{"compound": "H-transfer step from adsorbed CH2CHC to the Rh(100) surface, CH2CHC* → CHCHC* + H*", "method": "optB88-vdW//rev-vdW-DF2", "remark": "not checked against measurements", "reaction energy at infinite separation of the adsorbed species [eV]": 0.20}
{"compound": "bilayer of GaSe-type GaInS2 (S-In-Ga-S from the bottom) on GaSe midway between AbbA BccB and AbbA CaaC stacking", "system": "atomic planes listed from the bottom, A/B/C for anions, layers strained to share one in-plane unit cell", "method": "rev-vdW-DF2", "remark": "not checked against measurements; sensitive to the choice of valence shells", "total energy relative to the AbbA BccB-stacked bilayer [meV per unit cell]": 13.88, "vertical distance between the nearest atomic planes of adjacent layers [Å]": 3.215}
{"compound": "amorphous SiO2 with 4.1 Si-CH3 per nm²", "system": "etch step (*O)2Si(CH3)2 + HF(g) + NH3(g) → (*O)2SiF(CH3) + CH4(g) + NH3(g) (HF replacing CH3, with NH3 as the proton's relay), at the Si that starts bonded to O at 1.64, O at 1.65, C at 1.84 and C at 1.85 Å, whose 1.84 Å bond breaks, 1.45 nm² cell", "method": "HSE06-D3(BJ)//r2SCAN+rVV10", "remark": "not checked against measurements; one patch of a glass that a learned potential made; one site of one small amorphous model", "co-adsorption energy of the two reactant molecules (negative if bound) [eV]": -1.21}
{"compound": "calcium and niobium co-doped ZrO2, antipolar orthorhombic phase (Pbca), at 6.25% and 12.5% of cation sites, respectively", "system": "fully relaxed, single Zr26Nb4Ca2O64 SQS", "method": "DFT (PBEsol)", "remark": "not checked against measurements", "ΔE vs. Pca2_1 [meV per formula unit]": -8.2}
{"compound": "h-BN", "system": "(C_B + C_N) complex, at the measured lattice, charge +1, spin 1/2, about C2v symmetry, nucleus: B with 3 N at 1.43 to 1.48 Å, 3.78 Å from the atom with the most spin, mean of 2 alike", "method": "HSE06 hybrid DFT", "¹¹B quadrupolar coupling constant C_Q [MHz]": 3.61, "asymmetry parameter of the electric-field-gradient (EFG) tensor": 0.32, "atomic spin population (Voronoi partitioning) [electrons]": -0.003, "integrated s spin density inside the atomic PAW sphere [electrons]": -0.001, "p-projected spin magnetization within the atom's PAW sphere [electrons]": -0.004}
{"compound": "gaseous TeCl(OiPr)", "system": "name: chloro(isopropoxo)tellurium", "method": "binary-encounter-Bethe (BEB) theory on G0W0 levels//ωB97X-D3(BJ)", "remark": "not checked against measurements", "electron energy at the peak of the ionisation cross section [eV]": 70}
{"compound": "CH3N(CH3)CH2CH2NCH2(ads) on CoSi2(110) with Co/Si termination", "method": "detailed balance with unit sticking on r2SCAN+rVV10//rev-vdW-DF2", "remark": "the same calculation in rev-vdW-DF2 missed its lab check on binding energies", "log10(k_des/s⁻¹) at 200 °C": -10.2, "log10(k_des/s⁻¹) at 300 °C": -4.9, "log10(k_des/s⁻¹) at 400 °C": -1.2}
{"compound": "amorphous In-Ga-O with In:Ga = 1:2", "system": "In atom (neighbours O at 2.05, 2.11, 2.18 and 2.23 Å; H at 1.71 Å; nearest metal Ga at 3.21 Å; 1.71 Å from the defect) at an O vacancy holding one H (charge -1; as H on metal; the missing O was bonded to 2 In and 1 Ga; nearest metals In at 1.6 Å, Ga at 1.8 Å, In at 2.5 Å, Ga at 3.1 Å and Ga at 3.3 Å)", "method": "LAK on r2SCAN geometries", "remark": "such values missed their lab check, which had only other elements; a learned potential made the glass; metals trap two of the electrons, and in HSE06 such forms are almost never as stable as charge +1", "¹¹⁵In NMR quadrupolar coupling parameter C_Q [MHz]": -356, "EFG tensor asymmetry": 0.30}
{"compound": "amorphous Ga-Zn oxide (Ga:Zn = 2:1)", "system": "O atom (neighbours Ga at 1.86 Å (which has 4 O), Zn at 1.91 Å (4 O), Zn at 1.91 Å (4 O); 2.39 Å from the defect) at an O vacancy holding one H (charge +1; as H on metal; the missing O was bonded to 2 Ga and 2 Zn; nearest metals Zn at 1.9 Å, Ga at 1.9 Å, Zn at 2.4 Å, Ga at 2.4 Å and Zn at 3.4 Å)", "method": "HSE06 ΔSCF on r2SCAN geometries", "remark": "not checked against measurements; a learned potential made the glass; without the cell's charged background, about 0.2 eV higher per unit of positive charge", "ΔBE(O 1s) relative to the O mean in the defect-free film [eV]": -0.36}
{"compound": "wurtzite GaN", "space_group": "P63mc", "system": "Nb on Ga's site, charge 0, spin 1, about C3v symmetry, nucleus: N with 3 Ga at 1.93 Å and 1 Nb at 2.16 Å, 2.16 Å from the atom with the most spin", "method": "r2SCAN on HSE06 geometries", "remark": "in a test radical the isotropic part was over 25% off the all-electron value", "¹⁴N Fermi contact hyperfine constant [MHz]": -0.83, "nitrogen-14 anisotropic hyperfine parameter (A∥ − a)/2 [MHz]": -0.60}
{"compound": "bixbyite Y2O3", "system": "(Ge_Y + Si_Y) complex, charge +1, spin 1/2, on the Y site with 6 O at a mean 2.28 Å and the Y site with 6 O at a mean 2.28 Å, about C1 symmetry, nucleus: Ge with 3 O at 1.82 to 1.89 Å, part of the defect and with the most spin", "method": "HSE06 hybrid DFT", "remark": "this charge is never the stable one; the isotropic part lacks core polarization", "isotropic hyperfine coupling A_iso of the ⁷³Ge nucleus [MHz]": -775, "⁷³Ge axial hyperfine parameter b (defined by A∥ = a + 2b) [MHz]": -17.0}
{"compound": "one extra Bi atom in porous carbon-doped silicon oxide (SiCOH) with two methyl groups for each three Si", "system": "q = +1, midgap Fermi level, mean over the most stable site in each supercell", "method": "r2SCAN meta-GGA", "remark": "not checked against measurements; the glass is a bond-switching model", "E_sol vs. bulk Bi [eV]": 3.00, "E_sol (ref. free Bi atom) [eV]": 0.72}
{"compound": "amorphous indium gallium zinc oxide with an atomic ratio of In:Ga:Zn = 1:3:2", "system": "O atom (of a hydroxyl; neighbours Ga at 1.88 Å (which has 5 O), Zn at 1.96 Å (4 O); H at 1.002 Å; 1.0 Å from the defect) at interstitial H (charge +1; as a hydroxyl; nearest metals Zn at 2.3 Å, Ga at 2.3 Å, Zn at 2.8 Å, Ga at 2.9 Å and Ga at 3.0 Å)", "method": "HSE06 ΔSCF on r2SCAN geometries", "remark": "a learned potential made the glass; includes a lasting rearrangement of the glass; without the cell's charged background, about 0.2 eV higher per unit of positive charge", "ΔBE(O 1s) relative to the O mean in the defect-free film [eV]": 1.11}
{"compound": "the reaction TaI* → Ta* + I* on Si-terminated TaSi2(10-12) precovered with 15.7 Si per nm²", "system": "1.53 nm² cell", "method": "harmonic transition-state theory on RPBE//rev-vdW-DF2", "remark": "the surface itself rearranges; the layer rearranges into a lower form than its reference; counts from the reactant's rearranged layer; the top may be too high, as its layer is in a higher form than the reactant's; the layer is metastable", "log10 of the forward rate constant in s⁻¹ at 200 °C": 3.2, "log10 of the forward rate constant in s⁻¹ at 300 °C": 4.8, "log10 of the forward rate constant in s⁻¹ at 400 °C": 5.8}
{"compound": "pristine AlN (10-10) facet", "system": "C atom (bonded to O and Co, and to N of the surface) of intact adsorbed CoCp(CO)2, adsorption density 1.08 nm⁻²", "method": "r2SCAN ΔSCF on r2SCAN+rVV10 geometries", "remark": "its lab check passed, but had no case like this; less sure, as electrons probably drifted into a level that the hole pulls down", "BE(C 1s) relative to E_vac of the surface prior to adsorption (single-line experimental calibration) [eV]": 292.10}
{"compound": "amorphous In-Ga-Zn oxide (In:Ga:Zn = 3:2:1)", "system": "In atom (neighbours O at 2.04, 2.13, 2.22, 2.43 and 2.60 Å; H at 1.79 Å; nearest metal Ga at 3.14 Å; 1.79 Å from the defect) at interstitial H (charge -1; as H on metal; nearest metals In at 1.8 Å, Ga at 1.9 Å, Ga at 2.3 Å, In at 2.6 Å and Ga at 3.7 Å)", "method": "HSE06 on r2SCAN geometries", "remark": "such values missed their lab check, which had only other elements; a learned potential made the glass; usually not the lowest form at this charge; includes a lasting rearrangement of the glass", "¹¹⁵In NMR quadrupolar coupling parameter C_Q [MHz]": -383, "EFG tensor asymmetry": 0.51}
{"compound": "a single Pt adatom on bare monoclinic HfO2(-111)", "method": "r2SCAN+rVV10", "shortest interatomic distance to O at the top of the lowest hopping barrier [Å]": 2.06, "adatom height at the transition state of the easiest hop, relative to the clean surface's outermost atom [Å]": 0.68, "Bader charge in the transition state (TS) of the easiest hop [e]": -0.12, "unsigned Hirshfeld spin moment of the adatom in the transition state for the easiest hop [Bohr magnetons]": 0.00}
{"compound": "non-crystalline Si2N2O with 1.7 NH2, 3.4 OH and 3.4 NH terminations per nm²", "system": "surface O atom (bonded to H and Si, and to Hf of the adsorbate; donating an H bond to O; 1.3 Å below the adsorbate-free surface's top heavy atom) beside intact adsorbed Hf(OMe)4, adsorption density 0.85 nm⁻²", "method": "r2SCAN on r2SCAN+rVV10 geometries", "remark": "one small patch, and a learned potential made the glass; the surface is metastable, as it has a lower form", "atoms-in-molecules (AIM) charge on O in the ground state [e]": -1.50, "Bader charge of O with the core hole (hole charge included) [e]": -0.89}
{"compound": "amorphous In-Zn oxide (In:Zn = 1:3)", "system": "O atom (bonded to 4 Zn at 1.88 to 1.99 Å) (the higher in coupling of 2 such), defect-free, quenched sample 6", "method": "r2SCAN with semicore states", "remark": "such values missed their lab check; a learned potential made the glass; the sign means little, as η is near 1", "¹⁷O quadrupole coupling C_Q (eQV_zz/h) [MHz]": 1.93}
{"compound": "the aqueous conversion of [WOCl(OH)3(H2O)]⁻ (distorted octahedral, doublet) to [WOCl(OH)3]⁻ (trigonal bipyramidal, doublet)", "system": "balanced by liquid water", "method": "ωB97M-V/SMD//B3LYP-D4 with no outer waters", "remark": "not checked against measurements", "ΔG⦵ at 25 °C [kJ mol⁻¹]": -8.2}
{"compound": "amorphous In-Ga-Zn oxide (In:Ga:Zn = 2:1:3)", "system": "In atom (bonded to 5 O; 3.20 Å from the defect) at an O vacancy holding two H (charge 0; as two H on metals; the missing O was bonded to 1 Ga and 3 Zn; nearest metals Zn at 1.9 Å, Zn at 2.0 Å, Zn at 2.5 Å, Ga at 3.2 Å and Zn at 3.3 Å)", "method": "LAK on r2SCAN geometries", "remark": "such values missed their lab check, which had only other elements; a learned potential made the glass; the sign means little, as η is near 1", "¹¹⁵In NMR quadrupolar coupling parameter C_Q [MHz]": -126}
{"compound": "gaseous SiH3(OCH2CF3)", "system": "name: (2,2,2-trifluoroethoxy)silane", "method": "binary-encounter-Bethe (BEB) theory on G0W0 levels//ωB97X-D3(BJ)", "remark": "not checked against measurements", "12 eV total electron ionisation (EI) cross-section [Å²]": 0.0313, "15 eV total electron ionisation (EI) cross-section [Å²]": 0.657, "20 eV total electron ionisation (EI) cross-section [Å²]": 2.73, "30 eV total electron ionisation (EI) cross-section [Å²]": 6.82, "50 eV total electron ionisation (EI) cross-section [Å²]": 10.9, "70 eV total electron ionisation (EI) cross-section [Å²]": 12.3}
{"compound": "amorphous indium gallium zinc oxide with an atomic ratio of In:Ga:Zn = 2:1:1", "system": "In atom (with a share of the trapped electrons; neighbours O at 2.12, 2.15, 2.18 and 2.29 Å; nearest metal Ga at 2.66 Å; 1.68 Å from the defect) at an O vacancy with one H 3.4 Å away (charge -1; as H on metal; the missing O was bonded to 3 In and 1 Zn; the metals nearest to the vacant site are Ga at 1.6 Å, In at 1.7 Å, In at 2.4 Å, Zn at 3.0 Å and In at 3.6 Å)", "method": "r2SCAN meta-GGA", "remark": "not checked against measurements; a learned potential made the glass; metals trap two of the electrons, and in HSE06 such forms are almost never as stable as charge +1; without the cell's charged background, about 0.2 eV higher per unit of positive charge; with the core hole its sign may differ", "In 1s XPS binding energy shift (initial-state approximation) referenced to the mean of all In sites in the defect-free film [eV]": 0.04, "ΔE_B(In 1s, initial state) with respect to the same site in the defect-free cell [eV]": 0.32}
{"compound": "gas-phase ligand exchange Ni(acac)2 + AlI3 → Ni(acac)I + Al(acac)I2", "system": "acac: acetylacetonate", "method": "collision theory for hard spheres 5 Å across", "remark": "not checked against measurements; no saddle was found, and the real rate may be far lower", "upper bound on log10(k_∞/cm³ molecule⁻¹ s⁻¹) at 100 °C": -9.8, "upper bound on log10(k_∞/cm³ molecule⁻¹ s⁻¹) at 200 °C": -9.7, "upper bound on log10(k_∞/cm³ molecule⁻¹ s⁻¹) at 300 °C": -9.7, "upper bound on log10(k_∞/cm³ molecule⁻¹ s⁻¹) at 400 °C": -9.6}